{"compound": "VWMo2Si8", "space_group": "P4/mmm, #123", "method": "r2SCAN+SOC", "D(E) averaged from about 0.4 eV below to about 0.4 eV above E_F [states/eV per atom]": 0.222}